Calculated properties

OSG (SiCOH) with one methyl group per Si atom (modeled as Si₂₂C₂₂O₃₃H₆₆), reaction Si-CH3 + HBr → Si-Br + CH4 of one molecule with one Si-CH3 bond, one 1.84 Å bond taken as representative, with the attacked Si bonded to O at 1.62, 1.63, 1.63 Å and C at 1.84 Å and the leaving C bonded to 3 H and 1 Si at 111°, 111° and 111° to the bond
functional: r2SCAN+rVV10
remark: the glass is a bond-switching model
ZPVE contribution to the reactant-complex energy (w.r.t. the infinitely separated molecule and glass): 0.05 eV
ZPE of the transition state minus that of the free gas and the empty glass: 0.06 eV
ΔZPE of reaction (free gas + empty glass → reacted glass + gas-phase by-product): 0.08 eV

silicon-rich hydrogenated amorphous silicon nitride (SiN:H) with 13% H (modelled as Si52N56H16), reaction Si-H + H2 → Si-H + H2 of one molecule with one Si-H bond, at one 1.48 Å bond picked for a low product, with the attacked Si bonded to 2 H and 2 N, and the leaving H to 1 Si
functional: r2SCAN+rVV10
remark: the glass is a bond-switching model
ZPVE contribution to the reactant-complex energy (w.r.t. the infinitely separated molecule and glass): 0.09 eV